DFT results

| compound | space group | case | expt. | functional | remark | result |
|---|---|---|---|---|---|---|
| Hf3 N8 Si3 | P$\bar{6}$ | - | - | PET-OMat-S (machine-learned potential) | without LO-TO splitting | maximum zone-center phonon frequency (no LO-TO splitting) 938 1/cm |
| gamma-gallium(II) selenide | R3m | -1% biaxial strain in the (0001) plane | unstrained GaSe (phase not stated): electronic permittivity 7 (single crystal, optical dielectric constant), refractive index 2.6 (mid-infrared) | PBE+D3(BJ) | doubtful | ε$_{∞}$ (isotropic average) 7.947; long-wavelength refractive index n$_{∞}$ averaged over polarisation directions 2.819 |
| Si5Ge3Sn2 | R3m | +1.5% biaxial strain in the (0001) plane | - | GFN1-xTB (tight binding) | - | average volume per atom 24.8 Å³/atom |
| Ge1 O5 W1 | I4mm | - | - | MACE-MPA-0 (machine-learned potential) | without LO-TO splitting | maximum zone-center phonon frequency (no LO-TO splitting) 952 1/cm |